Calculated properties

Q: What does HSE06 on r2SCAN geometries give for a Ga atom (bonded to 6 O; 3.91 Å from the defect) at an O vacancy holding one H (charge +1; as H on metal; the missing O was bonded to 3 In and 1 Ga; nearest metals In at 1.9 Å, In at 2.1 Å, Ga at 2.4 Å, In at 2.4 Å and Ga at 3.3 Å) in InGaZnO₄ with an amorphous structure (remark: such values missed their lab check; a learned potential made the glass; includes a lasting rearrangement of the glass)?
A: The ⁷¹Ga C_Q is 21.1 MHz.